Simulation summary

Compound, Case, Functional, Remark, "Lowest of three H normal-mode frequencies (imaginary), host fixed [cm⁻¹]", Middle of the three H normal-mode frequencies in a rigid host [cm⁻¹], "H vibrational frequency (frozen host, highest of three modes) [cm⁻¹]"
additional H atom in a-W4N, "saddle point that sets the percolation threshold energy in one cell, nearby W at 1.76, 1.77 and 1.79 Å", r²SCAN, a learned potential made the glass, 805, 1774, 2028